Computed values

At the r2SCAN level, diffusion of interstitial Mg in MoSi2 (I4/mmm, #139) (remark: not checked against measurements) shows a migration barrier (within the (001) plane) of 1.91 eV and a upper bound on the migration barrier (in all three dimensions) of 3.71 eV.
At the HSE06 level, diffusion of interstitial Mn in zinc blende AlAs (F-43m, #216) (path: the lowest for long-range travel, charge +2) (remark: not checked against measurements) shows a migration barrier of 0.93 eV, a migration volume (positive if pressure raises the barrier) of 3.4 Å³, a slope of the migration barrier with tensile biaxial strain in the (001) plane of -17 meV/%, a slope of the migration barrier with tensile strain under uniaxial stress along [110] (minimum over orientations) of -20 meV/% and a slope of the migration barrier with tensile strain under uniaxial stress along [110] (maximum over orientations) of 3 meV/%.
At the RPBE on r²SCAN geometries level, diffusion of interstitial W in ZrC (Fm-3m, #225) (remark: not checked against measurements) shows a migration barrier (in all three dimensions) of 1.10 eV and a solution energy at the highest saddle (against bulk W) of 9.54 eV.
According to r2SCAN, diffusion of the O self-interstitial along the Σ13 (510)[001] symmetric tilt grain boundary in rock-salt MgO (charge -2) (remark: this method missed its lab check; no finite-size charge correction) has a migration barrier (along [001]) of 0.49 eV.